Simulation summary

TaWN2 [Imm2, orthorhombic], neutral Ta-on-W antisite (Ta_{W}), cell size N_atoms = 32; r2SCAN meta-GGA; density of states within about 0.4 eV of the Fermi level: 0.331 states/eV per atom
PbFe2ZrO6 [R3], neutral Pb-on-Fe antisite (site 2 of 2), 30-atom cell; PBEsol+U (remark: not the ground state); density of states within about 0.4 eV of the Fermi level: 0.158 states/eV per atom; spin polarisation near the Fermi level: 65.15 %; net spin moment of the cell: 23.96 μB; largest spin moment on one atom: 4.256 μB